Q: What does rSCAN give for InGaAl2O6 [R3] (at 2.5 GPa)?
A: The theoretical E_gap is 4.04 eV.

Task: estimate the GGA-PBEsol result for LiNiAl2 [Fm-3m].
Answer: ρ 4.000 g/cm^3, mean NN distance 2.526 angstrom, a-axis lattice constant 5.834 angstrom and ⟨d_NN⟩ (Ni site, 8-fold coordination) 2.526 angstrom

Q: What does GGA-PBEsol give for AlWMo [I4mm]?
A: The lowest zone-center optical phonon frequency (negative if imaginary) is 166.9 1/cm.

Q: What does SevenNet-0 (machine-learned potential) give for Hf2TiN2 [R3m]?
A: The VRH shear modulus G is 48.76 GPa, the Hill-averaged Young's modulus is 133.6 GPa, the elastic stiffness c11 is 309.8 GPa, the elastic stiffness c12 is 149.2 GPa, the elastic stiffness c13 is 113.2 GPa and the elastic stiffness c33 is 209.2 GPa.

Q: What does GGA-PBE give for Ba3SrO4 [Pm-3m] (+3% uniaxial strain parallel to [001])?
A: The hole eff. mass (directional harmonic avg.) is 0.963 m_0 and the σ (uniaxial, tension positive) is 2.471 GPa.

Task: estimate the GGA-PBEsol result for CuPt-ordered Ga2AsSb [R3m] (+0.8% biaxial strain in the (11-20) plane).
Answer: a-axis lattice constant 4.188 angstrom, unit cell dimension c 20.60 angstrom, ρ 5.386 g/cm^3, mean NN distance 2.512 angstrom, minimum distance from Sb to its nearest neighbors 2.597 angstrom and longest Sb–neighbour distance in the first coordination sphere 2.663 angstrom

Task: estimate the GGA-PBE result for Ta3V7Si6 [P-62m].
Answer: magnetic moment per atom 0.00 μB per atom

Task: estimate the GGA-PBEsol result for tetragonal La2CoO4 [I4/mmm] (in the ferromagnetic phase) (remark: doubtful).
Answer: spin polarization ratio near the Fermi energy -54.92 %